Computed values

## zirconium zinc silicide (ZrZn$_2$Si) (#123), at the lattice parameters of TiZn$_2$Si
HSE results
computed electronic band gap: 0.00 eV

## hafnium titanium rhodium arsenide (Hf$_3$TiRh$_4$As$_4$) (#215)
PET-OMAD-S (machine-learned potential) results
polycrystalline shear wave velocity: 2.409 km s⁻¹
θ$_D$ from the mean sound velocity: 308.8 K

## B$_5$P$_2$As$_2$Sb (#160)
GGA-PBEsol results
θ$_D$ from the mean sound velocity: 704.2 K

## Si5C3Ge2 (I-4m2)
PET-OMAD-S (machine-learned potential) results
softest optical mode frequency at q = 0 (negative if unstable): 41.99 cm^-1

## zirconium lead oxide (ZrPbO$_4$) (#109)
MACE-MPA-0 (machine-learned potential) results
average volume per atom: 14.1 Å³/atom

## Al$_4$P$_3$Sb (#38), uniaxial strain ∥ [100]: +2%, transverse dimensions constant
B1WC results
computed electronic band gap: 1.33 eV

## ScCaSeS (#160)
PET-MAD-S 1.6 (machine-learned potential) results
second-order elastic constant C$_{44}$: 59.96 GPa
ν (Hill average): 0.242
polycrystalline longitudinal sound velocity: 5.919 km s⁻¹
polycrystalline shear wave velocity: 3.451 km s⁻¹
θ$_D$ from the mean sound velocity: 410.5 K

## sodium lithium oxide (Na$_3$LiO$_2$) (#115)
DD-PBE0 results
computed electronic band gap: 5.27 eV

## lithium scandium tin oxide (LiScSn$_2$O$_6$) (#146)
GGA-PBEsol results
second-order elastic constant C$_{44}$: 76.38 GPa
maximum zone-centre phonon frequency ω$_{max}$ of the modelled cell: 671.1 cm^-1
ν (Hill average): 0.278
polycrystalline longitudinal sound velocity: 6.572 km s⁻¹
polycrystalline shear wave velocity: 3.646 km s⁻¹
θ$_D$ from the mean sound velocity: 536.0 K

## lutetium cobalt germanide (LuCo$_2$Ge$_2$) (#139), uniaxial strain ∥ [001]: +3%, transverse dimensions constant
MACE-MPA-0 (machine-learned potential) results
energy difference ΔE with respect to the unstrained lattice: 8.197 meV atom⁻¹
σ (uniaxial, tension positive): 5.165 GPa

## intermetallic MgNiAl$_2$ (#63)
GGA-PBEsol results
remark: without LO-TO splitting
highest phonon wavenumber at q = 0 (without LO–TO splitting): 341 cm^-1

## intermetallic Zr$_2$PtAl$_3$ (#65)
r²SCAN results
density ρ: 7.218 g cm⁻³
mean nearest-neighbour (NN) spacing: 2.835 Å
cell length a: 4.050 Å
unit cell dimension b: 12.59 Å
c-axis lattice parameter: 4.135 Å
Zr-site bond length averaged over the 12 nearest neighbours: 2.947 Å